DFT results

Sb4SeS5 (Pmn21)
functional: TASK
calculated Eg,dir^TASK − Eg,fund^TASK: 0.14 eV

Ta2Si2P5 (R3m), spin-orbit: if heavy
functional: Eliashberg theory (on r²SCAN's linear response, with PBEsol's spin-orbit correction)
isotropic Eliashberg Tc (r2SCAN, SOC-corrected where applicable): 2.7 K
anisotropic Eliashberg Tc with the r2SCAN functional (incl. SOC correction, if any): 3.5 K
electron-phonon mass enhancement parameter λ at the r2SCAN level, after any spin-orbit coupling correction: 0.61
logarithmic average phonon frequency ω_log in r2SCAN, including any spin-orbit correction: 15.8 meV
electronic heat capacity coefficient calculated with r2SCAN, after any correction for spin-orbit interaction: 12.29 mJ/(mol K²)
defect-free London length λL calculated with r2SCAN, including the spin-orbit correction if any: 122 nm

Tl2Pb2ZrTe5 (P41)
functional: r²SCAN+rVV10
average volume per atom: 33.4 A^3/atom

Hf2TiPt3Zn3 (Cmcm)
functional: r²SCAN, with independent particles
film k at 193 nm: 2.28
n_film(193 nm): 1.84
thickness for OD 3 at 193 nm: 47 nm

Ni5ZnAl3Ge (R3m), spin-orbit: if heavy
functional: phonons alone in r²SCAN, at 300 K
ρph(300 K): 10.97 μΩ cm
electronic mean free path ℓ at T = 300 K from r²SCAN, with any spin–orbit coupling correction included: 9.2 nm

Mo4Te5Se3 (Pm)
functional: r²SCAN+rVV10
shear modulus G: 23 GPa
E-modulus: 59 GPa

Fe9Te8 (Fm-3m)
functional: DFT-r2SCAN
calculated bandgap energy: 0.00 eV

tetragonal ZrOS (P4/nmm)
functional: DFT-r2SCAN
crystal density: 5.60 g/cm3
energy relative to the most stable decomposition products: 29 meV atom⁻¹
atomisation energy per atom: 6.60 eV atom⁻¹
experiment: ZrOS (cubic, P213): density = 4.87 g/cm³